DFT results

Task: estimate the PBEsol on HSE06 geometries result for Li on Al's site next to Sc on Al's site in wurtzite AlN [P63mc] (charge +1, spin 3/2, about Cs symmetry, nucleus: N with 3 Al at 1.89 to 1.92 Å and 1 Li at 2.07 Å, 3.53 Å from the atom with the most spin, mean of 2 alike).
Answer: isotropic ¹⁴N hyperfine coupling a 4.17 MHz, axial ¹⁴N hyperfine coupling b (A∥ = a + 2b) 8.28 MHz, quadrupole coupling eQVzz/h of ¹⁴N 3.72 MHz and net spin on the atom (in its Voronoi cell) 0.563 electrons